First-principles data

* MgO (magnesium oxide), Co(Mg): DD-RSH-CAM nearest-neighbor Co-O distance (charge state +3) 1.86 Å, Δr(Co) from the lattice site, q = +3 0.22 Å, nearest-neighbor Co-O distance (charge state +1) 1.97 Å, Δr(Co) from the lattice site, q = +1 0.00 Å, nearest-neighbor Co-O distance (charge state 0) 2.12 Å, Δr(Co) from the lattice site, q = 0 0.00 Å
* monoclinic HfO2, Co(Hf): r²SCAN nearest-neighbor Co-O distance (charge state +1) 1.76 Å, Δr(Co) from the lattice site, q = +1 0.34 Å, nearest-neighbor Co-O distance (charge state -3) 2.01 Å, Δr(Co) from the lattice site, q = -3 0.37 Å